DFT results

Crystal, Space group, System, Functional, Remark, Substitution energy E_sub [eV]
wurtzite-stannite Cu2ZnGeS4, No. 31, "Ag atom occupying a Cu lattice site (AgCu), 1 in 8", MACE-MPA-0 (machine-learned potential), -, 0.46
PdAuAg6, No. 187, "Cu atom occupying an Au lattice site (CuAu), 1 in 6", PBEsol, -, 0.49
ScCu9Ga2, No. 166, "In atom occupying a Ga lattice site (InGa), 1 in 8", HSE06, -, -0.19
AgGeTaO5, No. 15, "Na atom occupying an Ag lattice site (NaAg), 1 in 4", PBEsol, -, -3.61
fergusonite LaNbO4, No. 15, "In atom occupying a Nb lattice site (InNb), 1 in 4", PBEsol, -, 8.83
CdZn2S2Te, Imm2, "P substituting for Te, 1 in 5", MS-B86bl, doubtful: it includes the strain energy of another functional's geometry, 0.99
Li3SrTa4O12, No. 204, "Cu atom occupying a Li lattice site (CuLi), 1 in 6", r2SCAN+D3(BJ)-ATM, -, 3.59
TiMoCN, No. 164, "Sn atom occupying a Ti lattice site (SnTi) (next to 6 N), 1 in 8", mBEEF, doubtful: it includes the strain energy of another functional's geometry, 6.06
ordered Cs1.5Rb0.5S, No. 115, "O atom occupying a S lattice site (OS), 1 in 16", vdW-DF, doubtful: it includes the strain energy of another functional's geometry, 0.69
SrPb2Te3, No. 12, "Bi atom occupying a Pb lattice site (BiPb), 1 in 10", HSE06, doubtful, 1.43
PtPdAl, No. 62, "Hg atom occupying an Al lattice site (HgAl), 1 in 8", r2SCAN+SOC, doubtful: it includes the strain energy of another functional's geometry, 2.57
Ga4Al2P3As3, No. 6, "Sn atom occupying an Al lattice site (SnAl) (next to 2 As and 2 P), 1 in 4", r2SCAN, -, 2.27